According to DFT-HSE06, CaMg5P4 in P-3m1 (remark: without LO-TO splitting) has a maximum zone-center phonon frequency (no LO-TO splitting) of 357 1/cm.

According to SG4, NbTi in I4/mmm has a DOS within ~0.2 eV of E_F of 1.777 states/eV per atom.

According to PET-OMat-S+D3(BJ) (machine-learned potential), NaAlSe2 in C2/c (-0.8% biaxial strain in the (001) plane) (remark: doubtful: it relaxed to a cell whose proportions differ from the given one's by over 8%) has a ΔE vs. the undeformed cell of 0.458 meV atom⁻¹ and a ⟨σ_∥⟩ (tension positive) of -0.388 GPa.

At the TPSS level, PdNb₃ in Pm3̄n shows a DOS within ~0.4 eV of E_F of 1.136 states/eV per atom.